Simulation summary

Compound	Case	Functional	Remark	Result
Ir(111) (clean surface)	Cl atom (in Cl4W; bonded to W) of the adsorbed product of the step WCl5 → WCl4* + Cl*, surface coverage 0.98 nm⁻²	PBEsol ΔSCF on r2SCAN+rVV10 geometries	its lab check passed, but had no case like this; the product may have lower forms	core-level Cl 2p3/2 binding energy (from the Fermi level, calibrated to one measured line) 198.29 eV
amorphous Al2O3 film on amorphous InGaZnO4	added Cl atom (bonded to 1 Al at 2.18 Å and 1 In at 2.58 Å with an angle of 108°; 2.1 Å into the amorphous Al2O3 from the interface) at an O vacancy with added Cl (charge +1; 2.1 Å into the amorphous Al2O3 from the interface) in a stack	r2SCAN ΔSCF on HSE06 geometries	atoms' shifts narrowly missed their lab check; one small model of the interface; includes a wider rearrangement of the stack	core-level Cl 2p3/2 binding energy (on a scale that puts the mean O 1s line of the amorphous Al2O3 at 531 eV, calibrated to one measured line of each element) 199.81 eV
α-cristobalite SiO2(101) with 4.9 single silanols per nm²	Cl atom (bonded to In; accepting 2 H bonds from O) of intact adsorbed InMe2Cl, coverage 0.61 per nm²	r2SCAN ΔSCF on r2SCAN+rVV10 geometries	its lab check passed, but had no case like this	core-level Cl 2p3/2 binding energy (from the vacuum level of the adsorbate-free surface, calibrated to one measured line) 204.06 eV
W(110) (clean surface)	Cl atom (bonded to 3 W of the surface; one of 3 alike) of reacted WOCl4 (split into ClOW (on W) and 3 × Cl (on W)), surface coverage 0.88 nm⁻²	PBEsol ΔSCF on r2SCAN+rVV10 geometries	its lab check passed, but had no case like this; other products may be lower	core-level Cl 2p3/2 binding energy (from the Fermi level, calibrated to one measured line) 199.61 eV
a-InGaZnO4 with OH coverage of 6.9 nm⁻²	Cl atom (in Cl2HOTi; bonded to Ti; one of 2 alike) of the adsorbed product of the step O-TiCl3* + H2O → O-TiCl2(OH)* + HCl (earlier: TiCl4 binds at O-H and loses Cl as HCl), surface coverage 0.86 nm⁻²	r2SCAN ΔSCF on r2SCAN+rVV10 geometries	its lab check passed, but had no case like this; one small patch, and a learned potential made the glass; the surface is metastable, as it has a lower form; the product may have lower forms	core-level Cl 2p3/2 binding energy (from the vacuum level of the adsorbate-free surface, calibrated to one measured line) 203.45 eV
a-HfO2 with OH coverage of 6.7 nm⁻²	Cl atom (in Cl5W; bonded to W; Cl-W 2.34 Å) of reacted WCl6 (split into Cl5W (on Hf and O) and Cl (on Hf)), surface coverage 0.84 nm⁻²	r2SCAN ΔSCF on r2SCAN+rVV10 geometries	its lab check passed, but had no case like this; one small patch, and a learned potential made the glass; other products may be lower; less sure, as electrons probably drifted into a level that the hole pulls down	core-level Cl 2p3/2 binding energy (from the vacuum level of the adsorbate-free surface, calibrated to one measured line) 203.33 eV
bare TiN(100)	Cl atom (bonded to W, and to Ti of the surface; Cl-W 2.56 Å, Cl-surface Ti 2.45 Å) of intact adsorbed WOCl4, coverage 0.86 per nm²	RPBE ΔSCF on r2SCAN+rVV10 geometries	its lab check passed, but had no case like this	core-level Cl 2p3/2 binding energy (from the Fermi level, calibrated to one measured line) 198.79 eV
bare Co(0001)	Cl atom (bonded to 3 Co of the surface) of reacted WOCl4 (split into Cl3OW (on Co) and Cl (on Co)), coverage 1.19 per nm²	PBEsol ΔSCF on r2SCAN+rVV10 geometries	its lab check passed, but had no case like this; other products may be lower	core-level Cl 2p3/2 binding energy (from the Fermi level, calibrated to one measured line) 198.68 eV